DFT-HSE06 run on BaMnAsF (P4/nmm) finished: calculated smallest direct band-gap energy Eg,dir = 1.85 eV
DFT-HSE06 run on Ag2P2O7 (C2/m) finished: calculated smallest direct band-gap energy Eg,dir = 2.11 eV